Simulation summary

Crystal; Symmetry; Theory; Volume [Å³ per atom]
RhAuSn2; P-3m1; PET-OMAD-S (machine-learned potential); 20
HgCd2; I4/mmm; CHGNet 0.3.0 (machine-learned potential); 24